Simulation summary

Formula  System  Theory  Remark  Full-layer coverage, until sites run out or further molecules gain over 0.9 eV less than the first [molecules per nm²]
amorphous TiO₂ surface with an OH density of 4.1 nm⁻²  inhibitor layer of trimethoxy(propyl)silane (bound by Si(nPr)(OMe)3 + H* → SiC5H13O2* + CH4O), 1.46 nm² surface unit cell  HSE06-D3(BJ)//r2SCAN+rVV10  r2SCAN+rVV10 missed its lab check on layers' densities and losses; one patch of a glass that a learned potential made; sensitive to the site  2.0